First-principles data

AlSc2In3N6 [P3m1] by PET-OMat-S (machine-learned potential) → ΔH_f -0.7 eV per atom